Computed values

* rhombohedral Sc10C3O8 in R-3m, #166, face: (1 0 13): r2SCAN meta-GGA area fraction of {1 0 13} facets in the Wulff shape 31 %